First-principles data

Compound & Symmetry & Case & Theory & E$_{form}$ [eV per atom] \\
\hline
LaLiNdO$_6$Sb & #2 & - & r²SCAN & -2.8 \\
Ba$_3$H$_{12}$K$_2$Mg$_2$ & #166 & - & r²SCAN & -0.4 \\
infinite-layer FeO$_2$Sr & - & - & r2SCAN+U & -2.3 \\
C$_6$Cl$_6$CsGe$_3$Sc$_6$Ta$_6$ & #189 & - & r²SCAN & -1.3 \\
Ga5O6N & C2/m & - & r2SCAN+rVV10 & -1.9 \\
K2SnS3 & P-1 & - & GGA-PBEsol & -0.9 \\
Li$_{32}$Te$_{15}$ & #229 & spin-unpolarized & r2SCAN+rVV10 & -1.1 \\
AuLaO$_2$ & #166 & - & HSE & -2.3 \\